{"compound": "gas-phase dissociative electron attachment e⁻ + SiI(NMe2) → SiI + NMe2⁻", "method": "PBE0-D3(BJ)//ωB97X-D3(BJ)", "remark": "not checked against measurements", "0 K thermochemical threshold energy [eV]": 3.37}
{"compound": "gas-phase ion-pair formation e⁻ + NMe2Pr → CH3NCH2CH2CH3⁺ (rearranged) + CH3⁻ + e⁻", "system": "parent molecule: N,N-dimethylpropylamine", "method": "B2GP-PLYP-D3(BJ)//ωB97X-D3(BJ)", "remark": "not checked against measurements", "0 K thermochemical threshold energy [eV]": 8.29}
{"compound": "the gas-phase dissociative ionization e⁻ + Ge(O)H → GeO⁺ + H + 2 e⁻", "method": "CCSD(T)//ωB97X-D3(BJ)", "remark": "not checked against measurements", "0 K thermochemical threshold energy [eV]": 11.63}
{"compound": "gas-phase ion-pair formation e⁻ + dmamp → CH2NMe2⁻ + Me2CO⁺ + e⁻", "system": "parent molecule: 1-dimethylamino-2-methyl-2-propoxyl radical", "method": "ωB97M-V//ωB97X-D3(BJ)", "remark": "not checked against measurements", "0 K thermochemical threshold energy [eV]": 9.58}
{"compound": "reaction SnFCl3(g) + e⁻ → SnCl3⁺(g) + F(g) + 2e⁻", "method": "r2SCAN-D4//ωB97X-D3(BJ)", "remark": "not checked against measurements", "0 K thermochemical threshold energy [eV]": 13.30}
{"compound": "gas-phase dissociative ionization e⁻ + SeMeBr → SeMe + Br⁺ + 2 e⁻", "method": "PBE0-D3(BJ)//ωB97X-D3(BJ)", "remark": "not checked against measurements", "0 K thermochemical threshold energy [eV]": 13.98}
{"compound": "the gas-phase dissociative ionization e⁻ + ZrCl4(NHMe2) → ZrCl4⁺ + HNMe2 + 2 e⁻", "method": "PBE0-D3(BJ)//ωB97X-D3(BJ)", "remark": "not checked against measurements", "0 K thermochemical threshold energy [eV]": 12.18}
{"compound": "gas-phase ion-pair formation e⁻ + Ni(C2Me2)(CO)3 → Ni(C2Me2)(CO)2⁻ + CO⁺ + e⁻", "system": "C2Me2: 2-butyne", "method": "PBE0-D3(BJ)//ωB97X-D3(BJ)", "remark": "not checked against measurements; the double hybrid and the other functionals disagree", "0 K thermochemical threshold energy [eV]": 14.26}
{"compound": "dissociative attachment process e + Nb(O)H3 → O + NbH3⁻ in the gas phase", "method": "B2GP-PLYP-D3(BJ)//ωB97X-D3(BJ)", "remark": "not checked against measurements", "0 K thermochemical threshold energy [eV]": 6.92}
{"compound": "gas-phase ion-pair formation e⁻ + Si2Me6 → SiMe2(SiMe3)⁺ + CH3⁻ + e⁻", "method": "B2GP-PLYP-D3(BJ)//ωB97X-D3(BJ)", "remark": "not checked against measurements", "0 K thermochemical threshold energy [eV]": 9.74}
{"compound": "gas-phase dissociative electron attachment e⁻ + GeMe3(SiH3) → GeMe3⁻ + SiH3", "method": "CCSD(T)//ωB97X-D3(BJ)", "remark": "not checked against measurements", "0 K thermochemical threshold energy [eV]": 1.92}
{"compound": "gas-phase ion-pair dissociation e⁻ + TiCl3(O2CH) → TiCl2(O2CH)⁺ + Cl⁻ + e⁻", "method": "PBE0-D3(BJ)//ωB97X-D3(BJ)", "remark": "not checked against measurements", "0 K thermochemical threshold energy [eV]": 7.97}
{"compound": "gas-phase dissociative electron attachment e⁻ + tBuNHNH2 → (CH3)2CNHNH2 + CH3⁻", "system": "parent molecule: tert-butylhydrazine", "method": "CCSD(T)//ωB97X-D3(BJ)", "remark": "not checked against measurements", "0 K thermochemical threshold energy [eV]": 3.43}
{"compound": "the gas-phase ion-pair formation e⁻ + TaF4Cl → TaF3Cl⁺ + F⁻ + e⁻", "method": "ωB97M-V//ωB97X-D3(BJ)", "remark": "not checked against measurements", "0 K thermochemical threshold energy [eV]": 10.05}
{"compound": "gas-phase negative ion formation via e⁻ + InClBr2 → InClBr + Br⁻", "method": "PBE0-D3(BJ)//ωB97X-D3(BJ)", "remark": "not checked against measurements", "0 K thermochemical threshold energy [eV]": -0.14}
{"compound": "gas-phase dissociative electron attachment e⁻ + SiMe2(OEt) → SiMe(OEt) + CH3⁻", "method": "PBE0-D3(BJ)//ωB97X-D3(BJ)", "remark": "not checked against measurements", "0 K thermochemical threshold energy [eV]": 2.40}